Computed values

Crystal & Space group & System & Theory & Remark & Theoretical bandgap [eV] & experiment \\
\hline
ordered AgBS1.5Se0.5 & C2 & C2 order with 54% unlike pairs & DFT-PBEsol & doubtful: a label or description may not fit the structure that was computed & 1.7 & - \\
Au1 Bi2 Cu1 O2 S2 & P-4m2 & - & N12-SX & - & 1.1 & - \\
cubic double perovskite barium zinc tungstate & - & - & hybrid DFT (HSE06) & - & 4.6 & - \\
Ga2AlNAs2 & P3m1 & on the lattice of Ga2AlNP2 & hybrid DFT (HSE06) & - & 0.0 & - \\
Pd1 Ti5 & P4/mmm & +1.6% uniaxial strain along [001] & DFT-PBEsol & - & 0.0 & - \\
V2MoGe2 & P4/mbm & -1% biaxial strain in the (110) plane & hybrid DFT (HSE06) & - & 0.0 & - \\
As1 Ce2 Cl2 I1 & P4mm & - & DFT-PBEsol & - & 0.0 & - \\
ordered Ga0.6Al0.4P0.8As0.2 & R3m & - & PBE0 & - & 2.6 & - \\
4H-zinc(II) sulfide & P6_3mc & +2% uniaxial strain along [0001], other dimensions held & LAK & - & 3.2 & unstrained ZnS (4H, P63mc): band gap 3.85 eV \\
selenium monosulfide & P1 & +3% biaxial strain in the (001) plane & DSH & - & 3.4 & - \\
Au1 Cu3 S2 & R32 & +1.5% uniaxial strain along [0001] & hybrid DFT (HSE06) & - & 1.8 & - \\
AlSiO3 & P-31m & +1.5% biaxial strain in the (0001) plane, other dimensions held & hybrid DFT (HSE06) & - & 6.7 & - \\
Br6 C6 & P2_1/c & - & rev-vdW-DF2 & - & 2.7 & - \\
Hf1 Ir2 Sc1 & Fm-3m & - & DFT-PBEsol & - & 0.0 & - \\
C12H4N2Se2 & P-1 & on the lattice of C12H4N2S2 & HSE06+D3 & - & 1.2 & - \\
HfZr2MoN4 & C2 & - & PBEsol+DMFT & - & 0.0 & - \\
MgTiPd4 & Cmmm & - & hybrid DFT (HSE06) & - & 0.0 & - \\
Rb2CdTiO4 & I-4 & - & AM05 & - & 3.1 & - \\
iron monophosphide & I4/mmm & - & HSE03 & - & 0.0 & - \\
Dy1 Mn1 Sb2 & P4/nmm & - & PBEsol+DMFT & 4f levels left out & 0.0 & - \\
ordered Sr0.8Ba0.2S & I4/m & - & DFT (r2SCAN) & - & 2.8 & - \\
Bi1 Lu1 O4 & P2_1/c & +1% uniaxial strain along [001], other dimensions held & PBE0 & - & 3.1 & - \\
C2H12Ga2N2 & P2_1/c & +2.25% shear strain between [001] and [010] & HSE06+D3 & - & 6.0 & - \\
TiNb5Si3 & R3 & - & hybrid DFT (HSE06) & - & 0.0 & - \\